DFT results

## ditantalum silicide (No. 164), (10-10) biaxial strain, ε = -3%
MACE-MPA-0 (machine-learned potential) results
strain energy: 21.76 meV per atom
average of the two in-plane principal stresses (tension taken as positive): -7.342 GPa

## B2NP (No. 160), biaxially strained by +4.5% in the (10-10) plane, cell otherwise fixed
WC results
strain energy: 58.74 meV per atom
average of the two in-plane principal stresses (tension taken as positive): 21.30 GPa

## In2GaN3 (P-3m1), +1.5% uniaxial strain along [0001]
GGA-PBEsol results
strain energy: 2.697 meV per atom
uniaxial stress σ (positive in tension): 5.208 GPa

## MoZnN2 (No. 194), (0001) biaxial strain, ε = +1%
r²SCAN results
strain energy: 3.978 meV per atom
average of the two in-plane principal stresses (tension taken as positive): 6.521 GPa

## ZnK3F6 (No. 2), (001) biaxial strain, ε = +3%
SOGGA results
strain energy: 0.827 meV per atom
average of the two in-plane principal stresses (tension taken as positive): 0.219 GPa

## FeN4 (P-1), -3% biaxial strain in the (001) plane, other dimensions held
PET-OMat-S (machine-learned potential) results
strain energy: 33.02 meV per atom
average of the two in-plane principal stresses (tension taken as positive): -25.72 GPa

## strontium carbonate (No. 160), (11-20) biaxial strain, ε = -2.25%
GGA-PBEsol results
strain energy: 5.210 meV per atom
average of the two in-plane principal stresses (tension taken as positive): -2.821 GPa

## Si3Ge2Sn (No. 119), +1.2% uniaxial strain parallel to [001]
r²SCAN results
strain energy: 1.025 meV per atom
uniaxial stress σ (positive in tension): 1.269 GPa